Simulation summary

rev-vdW-DF2 run on CH3C(CH2)NC(CH2)NCH(CH2)CH2 adsorbed on Ni/Si-terminated NiSi(010) (axes b < a < c) finished: minimum bond length from adsorbed-species carbon to surface silicon = 1.92 Å, minimum bond length from adsorbed-species nitrogen to surface silicon = 1.81 Å, minimum bond length from adsorbed-species carbon to surface nickel = 2.02 Å, d_max(C-C) within the adsorbate = 1.54 Å, maximum C-N bond length within the adsorbate = 1.49 Å
rev-vdW-DF2 run on CH3 adsorbed on (112)-oriented, Si-terminated tetragonal MoSi2 after prior adsorption of 16.9 F atoms/nm², 1.24 nm² cell (remark: the surface itself rearranges; the layer rearranges into a higher form than its reference, and a lower one may exist; the layer has a lower arrangement that the search missed; may include a further rebuilding of the surface) finished: minimum bond length from adsorbed-species carbon to surface silicon = 1.88 Å, maximum C-H bond length within the adsorbate = 1.10 Å
rev-vdW-DF2 run on CH2N on Ru/Si-terminated RuSi(110) (CsCl type) with 14.4 Si/nm² precoverage, 0.97 nm² cell finished: minimum bond length from adsorbed-species carbon to surface silicon = 1.97 Å, minimum bond length from adsorbed-species nitrogen to surface silicon = 1.78 Å, carbon–hydrogen bond length in the adsorbate = 1.10 Å, carbon–nitrogen bond length in the adsorbate = 1.47 Å
rev-vdW-DF2 run on CH adsorbed on Si-terminated tetragonal WSi2(112) precovered with 12.1 N per nm², 1.24 nm² cell (remark: the surface itself rearranges; the layer rearranges into a higher form than its reference, and a lower one may exist; the layer has a lower arrangement that the search missed; may include a further rebuilding of the surface) finished: minimum bond length from adsorbed-species carbon to surface silicon = 1.80 Å, minimum bond length from adsorbed-species carbon to surface tungsten = 2.37 Å, carbon–hydrogen bond length in the adsorbate = 1.09 Å